Experimentally, Rb2Te (phase not stated) has an ionisation energy of 3.7 eV (photoemission threshold). With BEEF-vdW, we obtain for α-Rb₂Te (001) (No. 62) (10.9 Å thin film) an ionization energy of 3.44 eV.